{"formula": "ZrO2 (polar orthorhombic, Pca2_1) with Ce on 12.5% of cation sites, dopants filling adjacent cation planes in turn, the planes perpendicular to the orthorhombic c axis of the polar phase", "case": "fully relaxed Zr28Ce4O64 supercell, single-domain, x_1 along the long axis and x_3 along P, with P referenced to fluorite", "xc": "r2SCAN+rVV10", "remark": "not checked against measurements", "stiffness tensor element c44 [GPa]": 82, "stiffness tensor element c55 [GPa]": 76, "stiffness tensor element c66 [GPa]": 111}
{"formula": "indium gallium zinc oxide", "sg": "R3m", "case": "Pt replacing Ga", "xc": "DFT-r2SCAN", "remark": "the spin is unsure", "local magnetic moment on the Pt atom in charge state 0, within its PAW sphere [μ_B]": 0.59}